- Nb5Al (Cmmm): PET-MAD-S 1.6 (machine-learned potential) Voigt–Reuss–Hill shear modulus 46.61 GPa, Young's modulus (Voigt–Reuss–Hill average) 126.1 GPa, Poisson's ratio from the Hill-averaged bulk and shear moduli 0.353, polycrystalline P-wave velocity 5.169 km/s, transverse elastic wave velocity in the polycrystal 2.465 km/s, Debye temperature (elastic) 316.5 K
- Pt₆Cu₅Al (Cmmm): MACE-MPA-0 (machine-learned potential) Voigt–Reuss–Hill shear modulus 65.54 GPa, Young's modulus (Voigt–Reuss–Hill average) 175.1 GPa, Poisson's ratio from the Hill-averaged bulk and shear moduli 0.336, polycrystalline P-wave velocity 4.198 km/s, transverse elastic wave velocity in the polycrystal 2.086 km/s, Debye temperature (elastic) 289.7 K
- InGaAl₂BSb₅ (Cm): PET-MAD-S 1.6 (machine-learned potential) Voigt–Reuss–Hill shear modulus 31.51 GPa, Young's modulus (Voigt–Reuss–Hill average) 79.33 GPa, highest phonon frequency at q = 0 for the cell used in the calculation 512.7 cm-1, mixing enthalpy with respect to Cm InGaAl₃Sb₅ and Cm InGaB₃Sb₅ 37.89 meV/atom, Poisson's ratio from the Hill-averaged bulk and shear moduli 0.259, calculated Vickers hardness (empirical relation) 4.758 GPa
- ScZr₂N₃ (P3̄m1): SevenNet-0 (machine-learned potential) Voigt–Reuss–Hill shear modulus 106.1 GPa, Young's modulus (Voigt–Reuss–Hill average) 278.3 GPa, C11 380.9 GPa, C12 171.7 GPa, C13 186.6 GPa, C33 360.9 GPa
- ordered Hg₀.₂Zn₀.₈S₀.₆Se₀.₄ (Imm2): PET-MAD-S 1.6+D3(BJ) (machine-learned potential) Voigt–Reuss–Hill shear modulus 25.86 GPa, Young's modulus (Voigt–Reuss–Hill average) 68.80 GPa, Poisson's ratio from the Hill-averaged bulk and shear moduli 0.330, polycrystalline P-wave velocity 4.312 km/s, transverse elastic wave velocity in the polycrystal 2.171 km/s, Debye temperature (elastic) 259.9 K
- Sc₂ZrNiCu₂Ga₃ (Amm2): r²SCAN (remark: doubtful) Voigt–Reuss–Hill shear modulus 56.78 GPa, Young's modulus (Voigt–Reuss–Hill average) 147.3 GPa, Poisson's ratio from the Hill-averaged bulk and shear moduli 0.297, polycrystalline P-wave velocity 5.424 km/s, transverse elastic wave velocity in the polycrystal 2.912 km/s, Debye temperature (elastic) 385.2 K
- Ba₆Au₃Sb₂As (Immm): HSE Voigt–Reuss–Hill shear modulus 20.18 GPa, Young's modulus (Voigt–Reuss–Hill average) 50.47 GPa, mixing enthalpy with respect to Fm3̄m Ba₂AuSb and Fm3̄m Ba₂AuAs 0.550 meV/atom, Poisson's ratio from the Hill-averaged bulk and shear moduli 0.251, polycrystalline P-wave velocity 2.939 km/s, transverse elastic wave velocity in the polycrystal 1.695 km/s
- Ag₂GaBO₄ (I4̄): MACE-MPA-0 (machine-learned potential) Voigt–Reuss–Hill shear modulus 31.48 GPa, Young's modulus (Voigt–Reuss–Hill average) 87.14 GPa, C11 179.8 GPa, C12 108.2 GPa, C13 106.0 GPa, C33 139.1 GPa
- Pb3TeSeBr2 (P-1): PET-MAD-S 1.6 (machine-learned potential) Voigt–Reuss–Hill shear modulus 8.26 GPa, Young's modulus (Voigt–Reuss–Hill average) 20.66 GPa, highest phonon frequency at q = 0 for the cell used in the calculation 135.1 cm-1, mixing enthalpy with respect to C2/m Pb₃Te₂Br₂ and C2/m Pb₃Se₂Br₂ 9.103 meV/atom, Poisson's ratio from the Hill-averaged bulk and shear moduli 0.251, polycrystalline P-wave velocity 1.981 km/s
- Y₃MnAl₃SiGe (P6̄): MACE-MPA-0 (machine-learned potential) Voigt–Reuss–Hill shear modulus 56.08 GPa, Young's modulus (Voigt–Reuss–Hill average) 135.8 GPa, highest phonon frequency at q = 0 for the cell used in the calculation 276.9 cm-1, mixing enthalpy with respect to P6̄2m Y₃MnAl₃Si₂ and P6̄2m Y₃MnAl₃Ge₂ 1.943 meV/atom, Poisson's ratio from the Hill-averaged bulk and shear moduli 0.211, polycrystalline P-wave velocity 5.680 km/s
- Ag2Cr2SiS6 (C2/m): PET-OMat-S (machine-learned potential) (remark: not the ground state) Voigt–Reuss–Hill shear modulus 19.86 GPa, Young's modulus (Voigt–Reuss–Hill average) 53.16 GPa, Poisson's ratio from the Hill-averaged bulk and shear moduli 0.338, polycrystalline P-wave velocity 4.538 km/s, transverse elastic wave velocity in the polycrystal 2.245 km/s, Debye temperature (elastic) 273.3 K
- Ba₂ScO₄ (I4/mmm): MACE-MPA-0 (machine-learned potential) Voigt–Reuss–Hill shear modulus 38.64 GPa, Young's modulus (Voigt–Reuss–Hill average) 100.6 GPa, C11 161.2 GPa, C12 54.32 GPa, C13 52.04 GPa, C33 127.6 GPa
- CuInCl₄ (I4̄): GGA-PBEsol Voigt–Reuss–Hill shear modulus 4.58 GPa, Young's modulus (Voigt–Reuss–Hill average) 11.01 GPa, C11 8.50 GPa, C12 2.16 GPa
- CsSmS2 (P63/mmc): SevenNet-l3i5 (machine-learned potential) Voigt–Reuss–Hill shear modulus 20.93 GPa, Young's modulus (Voigt–Reuss–Hill average) 53.15 GPa, C11 69.82 GPa, C12 23.70 GPa, C13 22.41 GPa, C33 69.32 GPa
- Mn₃Fe₉CoNi₂ (Cm): MEAM (force field) Voigt–Reuss–Hill shear modulus 49.81 GPa, Young's modulus (Voigt–Reuss–Hill average) 136.2 GPa, highest phonon frequency at q = 0 for the cell used in the calculation 256.9 cm-1, mixing enthalpy with respect to R3m MnFe₃Ni and R3m MnFe₃Co 0.180 meV/atom, Poisson's ratio from the Hill-averaged bulk and shear moduli 0.367, polycrystalline P-wave velocity 5.453 km/s
- half-Heusler LiMgBi (F4̄3m): GGA-PBEsol Voigt–Reuss–Hill shear modulus 22.64 GPa, Young's modulus (Voigt–Reuss–Hill average) 55.58 GPa, C11 58.42 GPa, C12 21.82 GPa, C44 26.10 GPa, Poisson's ratio from the Hill-averaged bulk and shear moduli 0.228